| compound | symmetry | method | remark | HfZr₂Ru₃–HfZr₂Ni₃ mixing energy (P4/mmm endmembers as reference) [meV/atom] |
|---|---|---|---|---|
| Hf2 Ni5 Ru1 Zr4 | I4mm | SevenNet-l3i5 (machine-learned potential) | doubtful: the cell and its end members may not have kept one structure | 6.201 |